Simulation summary

- TiZnSn [#38]: r²SCAN maximum ρλ over the transport axes 29.9 ×10⁻¹⁶ Ω m²
- Ag$_{5}$Au$_{4}$ [#139]: r²SCAN closest Ag–Au contact distance 2.89 angstrom
- C$_{9}$H$_{14}$Br$_{4}$ [#2]: r2SCAN+rVV10 closest C–H contact distance 1.09 angstrom, minimum C–C interatomic distance 1.51 angstrom, closest C–Br contact distance 1.96 angstrom
- Sc2Mn3Co [Cmcm]: r²SCAN formation energy from the elements -0.16 eV/atom
- TiNbIn [P63/mmc]: r²SCAN atomic volume 18.4 Å³ per atom
- Y$_{6}$CP$_{2}$Se$_{3}$ [#12]: r²SCAN colour parameter L* 57, CIE a* -5, b* value -5, C*$_{ab}$ 7
- Pb(OH)2 [Cm]: r²SCAN electron density-of-states effective mass 0.77 m_0, effective density of states in the conduction band at 300 K 1.7e+19 cm⁻³, energy difference between the first and second conduction bands 1.39 eV, hole effective mass 3.2 m_0, m$_{h}$* (DOS) 6.7 m_0, effective density of states in the valence band at 300 K 4.3e+20 cm⁻³
- Ba$_{3}$Sc$_{2}$(PO$_{4}$)$_{4}$ [#14]: r²SCAN 2p-projected electron count per O site in the occupied bands 5.1, occupied O 2p band center relative to the valence band maximum -2.39 eV